According to LAK on r2SCAN+rVV10 geometries, 2H-WSe2:Fe (P63/mmc, [Fe] = 6.7×10²⁰ cm⁻³, 4.17% of W sites) (bulk layered compound, periodically repeated neutral dopant, undoped r2SCAN+rVV10 lattice parameters, site symmetry -6m2, scalar-relativistic) (remark: not checked against measurements; another form is close in energy, and other methods may prefer it; the valence band edge is ill-defined) has a centre energy of the second-lowest minority-spin Fe d band in the conduction band relative to Ev of 2.12 eV, an E_min − E_VBM of the second-lowest minority-spin Fe d level in the conduction band of 2.02 eV, an E_top of the second-lowest minority-spin Fe-d resonance in the conduction band, relative to the valence-band maximum of 2.16 eV, an occupation of the second-lowest resonant Fe d level in the conduction band, spin-minority channel of 0.0 % and a percentage of the second-lowest minority-spin Fe d level in the conduction band localized on Fe of 57 %.